Simulation summary

| compound | space group | functional | computed energy band gap [eV] |
|---|---|---|---|
| CsGeH$_{3}$ | R3m, #160 | DD-r2SCANH with spin-orbit coupling | 3.36 |